Computed values

AlGa3NSb3 (Pmm2, No. 25)
functional: HSE
calculated band gap: 0.00 eV

Nb2CSi (Pmn2_1, No. 31)
functional: MS1
calculated band gap: 0.00 eV

LaRhNiGa2 (I-4m2)
functional: rSCAN
calculated band gap: 0.00 eV

BaSr3O4 (Pm-3m), at 2 GPa
functional: MS-B86bl
calculated band gap: 2.86 eV

CS14 (R-3m, No. 166), at 1.5 GPa
functional: HSE06+D3
calculated band gap: 3.50 eV

Ge6SiO8 (F-43m, No. 216)
functional: HSE
calculated band gap: 3.45 eV

GaAuO2 (R-3m, No. 166), at 15 GPa
functional: HSE
calculated band gap: 1.21 eV

Ga5AlP4As2 (P3m1), -1% uniaxial strain along [11-20]
functional: HSE
calculated band gap: 1.00 eV

Li2CsF3 (I4/mmm, No. 139)
functional: MS1
calculated band gap: 8.11 eV

ordered Hf0.5Zr0.5O2 (Pmn2_1, No. 31)
functional: OFR2
calculated band gap: 3.21 eV

cadmium monoxide (F-43m, No. 216)
functional: PBE0
calculated band gap: 1.65 eV
measured: CdO (Fm-3m): optical gap = 2.5 eV (direct)

ZrSn2Se6 (R-3, No. 148), -3.6% biaxial strain in the (0001) plane
functional: r2SCAN-L
calculated band gap: 0.39 eV

BiLi2K (Pmmn, No. 59)
functional: r²SCAN
calculated band gap: 0.74 eV

Pt2SnHfSe8 (P2/m, No. 10), +1.2% uniaxial strain along [100]
functional: DFT-LDA
calculated band gap: 0.00 eV

InBN2 (P-4m2, No. 115), at 1.5 GPa
functional: GW (G0W0@PBEsol)
calculated band gap: 1.60 eV

TlLi2AsI6 (R-3, No. 148), +2% uniaxial strain along [0001]
functional: GW (G0W0@PBE)
calculated band gap: 2.99 eV